DFT results

Na2SnMg2Te4 in C2/m by HSE06 → computed band gap 1.18 eV
Sr2YFeO6 in Fm-3m by r2SCAN (remark: not the ground state; doubtful) → directional harmonic mean hole mass ⟨1/m_h*⟩⁻¹ 1.361 mₑ
BaMnGe in P4/nmm, at 2 GPa by r2SCAN (remark: doubtful: it relaxed to a cell whose proportions differ from the given one's by over 8%) → wavenumber of the lowest-lying optical phonon at the Brillouin zone centre (negative if imaginary) 62.82 cm-1
ScHf3O2S2 in P3m1 by r2SCAN → volume 14.2 Å3/atom
CdScAu2Si2 in P-6m2 by LDA → enthalpy of formation -0.49 eV per atom
MnCd3Se4 in P-42m, on the lattice of MnHg3Se4 by N12 → largest on-site spin moment 4.170 μB
Zr6AlC in R-3 by MACE-MPA-0 (machine-learned potential) → C44 29.79 GPa, VRH Poisson's ratio 0.350, longitudinal wave velocity of the polycrystalline aggregate 4.708 km s⁻¹, S-wave velocity of the polycrystalline material 2.260 km s⁻¹, Debye temperature from elastic constants 279.4 K
Ba4YLu3O10 in C2 by HSE06 → average distance from Lu to its 4 nearest neighbors 2.134 Å, average distance from Y to its 4 nearest neighbors 2.240 Å
B19 VPt in Pmma, +1.5% uniaxial strain along [001] by PBEsol → wavenumber of the lowest-lying optical phonon at the Brillouin zone centre (negative if imaginary) 94.19 cm-1
LaRh2B2C in I4/mmm, on the lattice of LaRh2B2N by HSE06 → wavenumber of the lowest-lying optical phonon at the Brillouin zone centre (negative if imaginary) 119.6 cm-1
NaLi3B2F10 in C2/m by DSH → computed band gap 14.53 eV
La2InSi in Amm2 by PET-OMAD-S (machine-learned potential) → shear modulus (VRH average) 22.34 GPa, polycrystalline Young's modulus (Hill) 59.67 GPa, VRH Poisson's ratio 0.336, longitudinal wave velocity of the polycrystalline aggregate 3.820 km s⁻¹, S-wave velocity of the polycrystalline material 1.900 km s⁻¹, Debye temperature from elastic constants 208.5 K
CsGaBr3 in P-1 by PBEsol → Debye temperature from elastic constants 85.63 K
Cd4Hg2S4TeSe in P1, +1.5% biaxial strain in the (001) plane by r2SCAN → wavenumber of the lowest-lying optical phonon at the Brillouin zone centre (negative if imaginary) 26.92 cm-1
Sr2MgN6C6O6 in R-3 by HSE06 → computed band gap 5.80 eV
Mg2Si2P3As in C2 by PBEsol → volume 21.3 Å3/atom